1. clean NiAl(110), reaction RuCp2 → C10H9Ru* + H* (by C-H scission; RuCp2 = bis(cyclopentadienyl)ruthenium), 0.92 nm² cell: r2SCAN+rVV10 Bader charge on the reacting Ni atom in the transition state -1.16 e, Bader charge on the reacting Al atom in the transition state 1.62 e, Bader charge on the reacting C atom in the transition state -0.36 e, Bader charge on the reacting H atom in the transition state -0.16 e